Simulation summary

Ti at the Σ5 (310)[001] symmetric tilt grain boundary in bcc W, substituting for W, 1.26 solute atoms per nm²
functional: LAK + Landauer transport
remark: the same calculation in r2SCAN missed its lab check on pure metals' clean boundaries; the solute hardly binds there; the solute's site lies off the boundary plane; may not be converged
specific resistance added to the clean boundary's: 0.1 fΩ m²
specific resistance: 1.39 fΩ m²
mean electron reflection probability: 51.5 %
Landauer conductance per area: 0.3710 ×10¹⁵ S/m²

W at the Σ3(112)[1-10] symmetric tilt GB in fcc Rh, substituting for Rh, 1.41 solute atoms per nm²
functional: PBEsol + Landauer transport
remark: the same calculation in r2SCAN missed its lab check on pure metals' clean boundaries; the solute hardly binds there; the solute's site lies off the boundary plane; may not be converged
specific resistance added to the clean boundary's: 0.045 fΩ m²
specific resistance: 0.430 fΩ m²
mean electron reflection probability: 49.7 %
Landauer conductance per area: 1.154 ×10¹⁵ S/m²

W at the Σ3(112)[1-10] symmetric tilt GB in fcc Cu, substituting for Cu, 1.6 solute atoms per nm²
functional: r²SCAN + Landauer transport
remark: this method missed its lab check on pure metals' clean boundaries; may not be converged
specific resistance added to the clean boundary's: 0.579 fΩ m²
specific resistance: 0.684 fΩ m²
mean electron reflection probability: 43.5 %
Landauer conductance per area: 0.6357 ×10¹⁵ S/m²